DFT results

[PBEsol] tetragonal Mg2NiAgSb2 (space group P-4m2): K_0 = 78 GPa
[MACE-MPA-0 (machine-learned potential)] cubic MgLi2 (space group Fd-3m): E_form = -0.01 eV atom⁻¹